According to HSEsol, infinite-layer CuO2Sr (+0.75% uniaxial strain along [100]) has a DOS near EF (about ±0.2 eV) of 0.137 states/eV per atom, an energy difference ΔE with respect to the unstrained lattice of 0.436 meV atom⁻¹ and a uniaxial stress (tension positive) of 1.450 GPa.